Computed values

compound  symmetry  case  method  work function [eV]
CuPt  P4/mmm  (101) slab  DFT (r2SCAN)  5.28
Ge2S8Sc8Th  P2/m  (113) slab  DFT (r2SCAN)  3.24
NbPdSeTa6  P4/nmm  (001) slab  rev-vdW-DF2  4.02
CaSiTe3  R-3  (10-17) slab  r²SCAN+rVV10  5.34
CrB-type PtZr  -  (110) slab  DFT (r2SCAN)  4.34
C2ScW  Pnma  (001) slab  DFT (r2SCAN)  5.10
K4Zr3Se6  R-3m  (0001) surface  r²SCAN+rVV10  3.04
GeNb7S16  P-1  (010) slab  r²SCAN+rVV10  5.86